crystal  symmetry  system  functional  calculated E_g (direct) [eV]  experiment
10H-SiC  P3m1, trigonal  at 5 GPa  PBE0@PBE  4.819  SiC (cubic, F-43m) at ambient pressure: smallest direct gap = 6.0 eV (300 K)
cubic Au4NBr  P-43m, cubic  -  GW (G0W0 from LDA)  1.879  -